a free-standing (011) film of 7 cation layers cut from polar orthorhombic (Pca21) HfO2 (polar axis c, bare) was studied in PBEsol on r2SCAN+rVV10 geometries (remark: not checked against measurements; includes the effect of the field from its faces' net charge; it may have no barrier to the lower form; only metastable), where its slab energy in excess of the bulk crystal divided by the total area of both surfaces equals 1.784 J/m2 and its total energy relative to the bulk m-phase (P21/c) equals 650.8 meV per cation.